With DFT-r2SCAN, we obtain for LaGeBO5 (P31) a r²SCAN fraction of the positive part of CTE(300 K) compensated by modes with γi < 0 of 4 % and a fully quasi-harmonic mean linear thermal expansivity at T = 300 K computed with r2SCAN of 4.3 10⁻⁶/K.